Computed values

When the (100) surface plane of DyFe2B2 (space group Fddd, orthorhombic) is calculated with r2SCAN meta-GGA, the surface energy σ is 2.06 J m⁻².
When the (331) surface plane of ordered GaAs0.75P0.25 (space group P-43m, cubic) is calculated with r²SCAN+rVV10 (remark: may be polar), the surface energy σ is 1.11 J m⁻².
When the (10-13) surface of Rh3CuAl2 (space group P-3m1) is calculated with r2SCAN meta-GGA, the surface energy σ is 2.35 J m⁻².
When the (113) surface plane of Ga2SiTe (space group P-4m2, tetragonal) is calculated with r2SCAN meta-GGA, the surface energy σ is 0.72 J m⁻².
We ran DFT (PBEsol) on the (001) surface plane of ThMg (space group P4/nmm, tetragonal) and found that its surface energy σ is 0.79 J m⁻².
When the (100) surface plane of ZnGaAlS4 (space group I-4, tetragonal) is calculated with r2SCAN meta-GGA, the surface energy σ is 0.69 J m⁻².
We ran r2SCAN meta-GGA on the (01-12) surface of LaGa2H2 (space group P-3m1) and found that its surface energy σ is 0.78 J m⁻².
When the (100) surface plane of K2CuP (space group Cmcm, orthorhombic) is calculated with r2SCAN meta-GGA, the surface energy σ is 0.30 J m⁻².
When the (10-10) surface of Ta8Os (space group R-3) is calculated with r²SCAN+rVV10, the surface energy σ is 3.02 J m⁻².
When the (001) surface plane of Ru2Si (space group Pnma, orthorhombic) is calculated with DFT-LDA, the surface energy σ is 2.82 J m⁻².
We ran r2SCAN meta-GGA on the (201) surface plane of Fe13Ir3 (space group P4/mmm, tetragonal) and found that its surface energy σ is 2.67 J m⁻².
We ran r2SCAN meta-GGA on the (112) surface plane of Ta3Ru4Cu (space group Pmmm, orthorhombic) and found that its surface energy σ is 2.55 J m⁻².
When the (011) surface of Sc5Se3 (space group Pnma) is calculated with r2SCAN meta-GGA, the surface energy σ is 0.68 J m⁻².
When the (211) surface plane of ordered InAs0.25P0.75 (space group I-42m, tetragonal) is calculated with r²SCAN+rVV10, the surface energy σ is 0.93 J m⁻².
When the (11-20) surface plane of YBi3O6 (space group R-3, rhombohedral) is calculated with r2SCAN meta-GGA, the surface energy σ is 0.32 J m⁻².
We ran DFT (PBEsol) on the (221) surface plane of Zr3HgO (space group Pm-3m, cubic) and found that its surface energy σ is 1.75 J m⁻².
When the (02-21) surface plane of ScHf2NbCo8 (space group R3m, rhombohedral) (nonmagnetic calculation) is calculated with DFT (PBEsol), the surface energy σ is 2.76 J m⁻².
When the (111) surface plane of FeIr3 (space group Pm-3m, cubic) is calculated with r2SCAN meta-GGA, the surface energy σ is 2.30 J m⁻².
When the (001) surface plane of V4SiC2 (space group Cmcm, orthorhombic) is calculated with r2SCAN meta-GGA, the surface energy σ is 2.61 J m⁻².
We ran r2SCAN meta-GGA on the (001) surface plane of MgMnPF (space group P4/nmm, tetragonal) (remark: perhaps lowered by a distortion) and found that its surface energy σ is 1.17 J m⁻².
We ran r2SCAN meta-GGA on the (20-21) surface plane of Gd3ZnAlS7 (space group P63, hexagonal) and found that its surface energy σ is 0.69 J m⁻².
We ran r2SCAN meta-GGA on the (11-20) surface plane of V3MoO6 (space group R32, rhombohedral) and found that its surface energy σ is 1.63 J m⁻².
When the (110) surface plane of Sc3AuO (space group I4/mcm, tetragonal) is calculated with r²SCAN+rVV10, the surface energy σ is 1.79 J m⁻².
When the (11-20) surface of Ba2BiNbO6 (space group R-3) is calculated with r2SCAN meta-GGA (remark: may be polar), the surface energy σ is 1.10 J m⁻².
We ran r²SCAN+rVV10 on the (213) surface plane of MgSnSb2 (space group I-42d, tetragonal) (remark: may be polar) and found that its surface energy σ is 0.66 J m⁻².
When the (221) surface plane of V3Zn (space group Pm-3n, cubic) is calculated with DFT (PBEsol), the surface energy σ is 2.54 J m⁻².
When the (100) surface of Al2TeS2 (space group I41md) is calculated with r2SCAN meta-GGA, the surface energy σ is 0.59 J m⁻².
When the (0001) surface plane of Bi10Te3 (space group R-3m, rhombohedral) is calculated with r²SCAN+rVV10, the surface energy σ is 0.24 J m⁻².
When the (10-11) surface of Ti2SiN (space group P63/mmc) is calculated with r2SCAN meta-GGA, the surface energy σ is 1.93 J m⁻².
When the (01-12) surface plane of Ti8C5 (space group R-3m, rhombohedral) is calculated with r2SCAN meta-GGA, the surface energy σ is 2.08 J m⁻².
We ran r2SCAN meta-GGA on the (001) surface plane of Si2BP (space group P-4m2, tetragonal) and found that its surface energy σ is 1.49 J m⁻².
We ran DFT (PBEsol) on the (321) surface plane of Mo3Ir (space group Pm-3n, cubic) and found that its surface energy σ is 3.19 J m⁻².